Computed values

compound	space group	case	functional	result
tetragonal Nb$_3$Os	P4/mmm	-	AM05	density of states N(E) averaged over approximately E$_F$ ± 0.2 eV 0.490 states/eV per atom; average v$_F$ 6.027 10⁵ m/s
tetragonal CeSc$_2$In$_3$	P4/mmm	-	OFR2	density of states N(E) averaged over approximately E$_F$ ± 0.2 eV 1.574 states/eV per atom
rhombohedral VGaS$_2$	R$\bar{3}$m	-	HSE06	density of states N(E) averaged over approximately E$_F$ ± 0.2 eV 0.341 states/eV per atom; average v$_F$ 6.630 10⁵ m/s
tetragonal NpCuPO	P4/nmm	-	LDA	density of states N(E) averaged over approximately E$_F$ ± 0.2 eV 1.316 states/eV per atom; degree of spin polarisation around E$_F$ 95.31 %; maximum local spin moment 2.617 μ_B
Mg2Y3Sn	P-3m1	-	MS2	density of states N(E) averaged over approximately E$_F$ ± 0.2 eV 0.633 states/eV per atom
cubic Cu$_3$AsS$_4$	P$\bar{4}$3m	biaxially strained by +2% in the (111) plane	BEEF-vdW	density of states N(E) averaged over approximately E$_F$ ± 0.2 eV 0.469 states/eV per atom; elastic strain energy 5.316 meV/atom; mean biaxial stress (tension positive) 2.208 GPa
monoclinic Pd$_4$Cu$_3$Sn$_2$	C2/m	biaxially strained by -2% in the (100) plane	BLYP	density of states N(E) averaged over approximately E$_F$ ± 0.2 eV 0.287 states/eV per atom
rhombohedral Lu$_2$SbBi	R$\bar{3}$m	-	optB88-vdW	density of states N(E) averaged over approximately E$_F$ ± 0.2 eV 0.146 states/eV per atom
Ti2WGe2	P4/mbm	-	optB88-vdW	density of states N(E) averaged over approximately E$_F$ ± 0.2 eV 0.419 states/eV per atom
SrMg2InGe	I4mm	at 1.5 GPa	MS-B86bl	density of states N(E) averaged over approximately E$_F$ ± 0.2 eV 0.263 states/eV per atom
monoclinic Ti$_2$Ni$_2$Zn$_3$	C2/m	-	r2SCAN	density of states N(E) averaged over approximately E$_F$ ± 0.2 eV 0.589 states/eV per atom
rhombohedral Y$_2$TeS	R$\bar{3}$m	-	PBEsol	density of states N(E) averaged over approximately E$_F$ ± 0.2 eV 0.363 states/eV per atom; average v$_F$ 3.863 10⁵ m/s; G$_{Hill}$ 39.71 GPa; isotropic Young's modulus in the Voigt–Reuss–Hill (VRH) scheme 102.5 GPa; relative energy E$_{rel}$ (reference: P63/mmc structure) 44.11 meV/atom; Poisson's ratio (Hill) 0.291
cubic Ba$_4$Pd	Pm$\bar{3}$m	-	WC	density of states N(E) averaged over approximately E$_F$ ± 0.2 eV 0.860 states/eV per atom
trigonal PtIr$_2$Si$_2$	P$\bar{3}$m1	-	TM	density of states N(E) averaged over approximately E$_F$ ± 0.2 eV 0.480 states/eV per atom
monoclinic Cu$_3$Ni$_3$Sn$_2$	Pm	biaxially strained by +2.4% in the (010) plane	r2SCAN	density of states N(E) averaged over approximately E$_F$ ± 0.2 eV 0.490 states/eV per atom; elastic strain energy 10.45 meV/atom; mean biaxial stress (tension positive) 5.075 GPa
trigonal Pt$_2$Pb$_3$	P$\bar{3}$m1	-	HSE06	density of states N(E) averaged over approximately E$_F$ ± 0.2 eV 0.420 states/eV per atom